ωB97M-V/SMD//B3LYP-D4 run on the second transition state in the aqueous cleavage of the Si-Si bond of SiF3-SiH2CH3 (a cluster model of carbon-doped silicon) by water, 3 further explicit waters, in pure water, associative path; at this point: Si-O forms finished: Wiberg index of the scissile Si–Si bond to the leaving group = 0.90, IAO-derived charge of the silicon center = 1.61 e, partial charge on the leaving silicon from intrinsic atomic orbital analysis = 0.56 e, Wiberg bond order (WBO) of the forming silicon–oxygen bond = 0.11
ωB97M-V/SMD//B3LYP-D4 run on TS2 for aqueous cleavage of the Si-Si bond of Si(SiH3)2(OH)-SiH3 (silicon cluster model) by OH⁻, 2 further explicit waters, etchant at 1 mol/L, associative path; at this point: Si-Si breaks finished: Wiberg index of the scissile Si–Si bond to the leaving group = 0.45, IAO-derived charge of the silicon center = 0.95 e, partial charge on the leaving silicon from intrinsic atomic orbital analysis = -0.07 e
ωB97M-V/SMD//B3LYP-D4 run on intermediate in the aqueous oxidation of the Si-Si bond of SiH(OH)-Si on an edge of a ten-atom cage cut from silicon and capped with H, as on a (100) face (a cluster model of silicon) by H2O2 with HCl, 3 further explicit waters, etchant at 1 mol/L, its parts already together, multistep oxidation; at this point: adduct finished: Wiberg index of the scissile Si–Si bond to the leaving group = 0.94, IAO-derived charge of the silicon center = 0.65 e, partial charge on the leaving silicon from intrinsic atomic orbital analysis = 0.02 e
ωB97M-V/SMD//B3LYP-D4 run on first intermediate in the aqueous cleavage of the Si-Si bond of SiF2-Si on an edge of a ten-atom cage cut from silicon and capped with H, as on a (100) face (a cluster model of silicon) by HF2⁻ with NH4⁺, 3 further explicit waters, etchant at 1 mol/L, its parts already together, associative path; at this point: adduct finished: Wiberg index of the scissile Si–Si bond to the leaving group = 0.91, IAO-derived charge of the silicon center = 1.24 e, partial charge on the leaving silicon from intrinsic atomic orbital analysis = -0.01 e